Computed values

compound & case & method & remark & result \\
\hline
reaction Ru(EtCp)(dmpd)* → Ru(CH3C(CH)CHC(CH2)CH3)(EtCp)* + H* on Ru(0001) precovered with 0.6 (EtCp) per nm² & 1.59 nm² cell, dmpd: 2,4-dimethylpentadienyl & harmonic transition-state theory on r2SCAN+rVV10//rev-vdW-DF2 & the same calculation in rev-vdW-DF2 missed its lab check on clean surfaces' barriers; any barrier to entering the layer is left out; may be too fast, as any rise to the separated fragments isn't counted & log10 of the reactive sticking probability at 300 °C, assuming no blocking by the layer 0.0 \\
the reaction MoO2Br2* → MoOBr2* + O* on Mo(110) precovered with 10.7 H per nm² & 1.12 nm² cell & harmonic transition-state theory on r2SCAN+rVV10//rev-vdW-DF2 & the same calculation in rev-vdW-DF2 missed its lab check on clean surfaces' barriers; the layer rearranges into a higher form than its reference, and a lower one may exist; may be too fast, as any rise to the separated fragments isn't counted & log10 of the reactive sticking probability at 300 °C, assuming no blocking by the layer 0.0 \\
the reaction SiI2* → SiI* + I* on Ni-terminated δ-Ni2Si(100) (axes b < a < c) & - & harmonic transition-state theory on rev-vdW-DF2 & this method missed its lab check on barriers; the saddle has no imaginary mode on a rigid slab & log10 of the reactive sticking coefficient at 300 °C 0.0 \\
MoSi$_{2}$(112) surface reaction SiH$_{4}$* → SiH$_{3}$* + H* (tetragonal structure, Si-terminated slab, 16.9 at./nm² of preadsorbed Si) & A = 1.24 nm² & harmonic transition-state theory on optB88-vdW//rev-vdW-DF2 & the same calculation in rev-vdW-DF2 missed its lab check on clean surfaces' barriers; the layer has a lower arrangement that the search missed; the surface itself rearranges; counts from the reactant's rearranged layer & log10 of the reactive sticking coefficient at 300 °C -2.2 \\
the reaction Ir(EtCp)(cod)* → Ir(cyclo[CCH2CH2CHCHCH2CH2CH])(EtCp)* + H* on Ir(111) precovered with 0.6 (EtCp) per nm² & 1.61 nm² cell, cod: 1,5-cyclooctadiene & harmonic transition-state theory on RPBE//rev-vdW-DF2 & any barrier to entering the layer is left out; may be too fast, as any rise to the separated fragments isn't counted & log10 of the reactive sticking probability at 300 °C, assuming no blocking by the layer -18.4 \\
splitting of surface-bound HCl into chlorine and hydrogen adatoms on the (111) face of rhodium already carrying 7.9 CO per square nanometer & A = 1.01 nm² & harmonic transition-state theory on r2SCAN+rVV10//rev-vdW-DF2 & the same calculation in rev-vdW-DF2 missed its lab check on clean surfaces' barriers; any barrier to entering the layer is left out; the slab's lower magnetic state isn't used & log10 of the reactive sticking probability at 300 °C, assuming no blocking by the layer -0.1 \\
AlH$_{2}$(CH$_{3}$)* dissociation into AlH$_{2}$* and CH$_{3}$* on the Al/Ir-terminated IrAl(110) surface & - & harmonic transition-state theory on r2SCAN+rVV10//rev-vdW-DF2 & the same calculation in rev-vdW-DF2 missed its lab check on barriers; the barrier may be far too high, as the path may not begin at the reactant's lowest pose & log10 of the reactive sticking coefficient at 300 °C 0.0 \\